Calculated properties

formula & method & result \\
\hline
Fm-3m TiN(100) on R3c LiTaO3(11-20) & r2SCAN+rVV10 & shortest distance across the interface 1.96 Å; interface dipole barrier -0.975 eV \\
Sn (110)/Y3Ge4 (001) junction, lattice match 2 & r2SCAN+rVV10 & work of separation per unit area 1.52 J/m^2; shortest distance across the interface 2.64 Å; junction contact potential 1.52 eV \\